DFT results

r2SCAN predicts that NaAc(TeO₃)₂ (#15) has a mean Bader basin volume (Na) of 9.0 Å³, a mean Bader basin volume (Ac) of 22.3 Å³, a mean Bader basin volume (Te) of 21.2 Å³ and a mean Bader basin volume (O) of 17.1 Å³.

r2SCAN predicts that Sc₇As₃ (#186) has a mean Bader basin volume (Sc) of 16.6 Å³ and a mean Bader basin volume (As) of 31.2 Å³.

r2SCAN gives SrZnAs₂ (#139) a mean Bader basin volume (Sr) of 19.1 Å³, a mean Bader basin volume (Zn) of 14.1 Å³ and a mean Bader basin volume (As) of 29.1 Å³.

r2SCAN predicts that WMn₂Pd₉ (#123) has a mean Bader basin volume (W) of 13.7 Å³, a mean Bader basin volume (Mn) of 11.2 Å³ and a mean Bader basin volume (Pd) of 15.9 Å³.

r2SCAN gives V6Mn5Ir (Immm) a mean Bader basin volume (V) of 11.3 Å³, a mean Bader basin volume (Mn) of 14.6 Å³ and a mean Bader basin volume (Ir) of 22.2 Å³.

r2SCAN+U gives Ba₆Co₇F₂₆ (#8) a mean Bader basin volume (Ba) of 23.1 Å³, a mean Bader basin volume (Co) of 9.0 Å³ and a mean Bader basin volume (F) of 13.5 Å³.

r2SCAN+rVV10 predicts that Cs₂Mg₂SnTe₄ (#12) has a mean Bader basin volume (Cs) of 40.3 Å³, a mean Bader basin volume (Mg) of 7.4 Å³, a mean Bader basin volume (Sn) of 26.6 Å³ and a mean Bader basin volume (Te) of 53.4 Å³.

r2SCAN predicts that SrPd₃Ge (#74) has a mean Bader basin volume (Sr) of 19.4 Å³, a mean Bader basin volume (Pd) of 22.4 Å³ and a mean Bader basin volume (Ge) of 17.4 Å³.